{"compound": "(111) Cs2TaI6 surface", "space_group": "Fm-3m", "system": "13.1 Å thin film", "method": "optPBE-vdW", "remark": "doubtful: it includes the strain energy of another functional's geometry", "surface energy per unit area [J m-2]": 0.2}